crystal & case & theory & remark & Bader partial charge q of the Sn reaction center in the transition state [e] \\
\hline
amorphous SiO$_{2}$ with 4.1 × 10¹⁴ OH groups/cm² & reaction O-H* + O-Sn(OMe)3* → (O)2Sn(OMe)2* + MeOH (later ligand exchange; following O-H* + Sn(OMe)4 → O-Sn(OMe)3* + MeOH; the grafted Sn is bonded to one O and one OH of the surface), in-plane supercell area of 1.45 nm² & r2SCAN+rVV10 & one patch of a glass that a learned potential made; charges from the smooth valence density & 2.49 \\